DFT results

We ran r²SCAN on Cu$_3$Cr$_8$GeS$_{16}$ [R3m] and found that its second-order elastic constant C$_{11}$ is 156 GPa, its second-order elastic constant C$_{12}$ is 69.6 GPa, its second-order elastic constant C$_{13}$ is 63.3 GPa, its second-order elastic constant C$_{33}$ is 150 GPa, its second-order elastic constant C$_{44}$ is 34.8 GPa and its second-order elastic constant C$_{14}$ is -4.7 GPa.
When K2URuO6 [Fm-3m] is calculated with r²SCAN, the distance between the nearest ruthenium and oxygen atoms is 1.99 Å, the distance between the nearest uranium and oxygen atoms is 2.09 Å and the distance between the nearest potassium and oxygen atoms is 2.88 Å.